First-principles data

compound, case, method, remark, result
free-standing (100) slab of polar orthorhombic (Pca21) HfO₂ with 6 cation layers, "polar c axis, coverage of 1 HCl per 25 Å² on each face", r2SCAN+rVV10, not checked against measurements; sensitive to the arrangement of H, "absolute vacuum-level difference between the two surfaces 0.00 eV; IE shift vs. bare film (from bulk E_v, avg. of both faces) 0.45 eV"
"free-standing ZrO₂ slab (parent phase: non-polar orthorhombic Pbcn, orientation: (111), cation layers: 5)", "indices for (a, b, c) = (5.0, 5.6, 5.2) Å, substitutional NH on O sites, 2 per 48 Å² on each side", PBEsol on r2SCAN+rVV10 geometries, not checked against measurements; the Pbcn crystal isn't quite a minimum; it may have no barrier to the lower form; sensitive to the arrangement of H; only metastable, absolute vacuum-level difference between the two surfaces 0.01 eV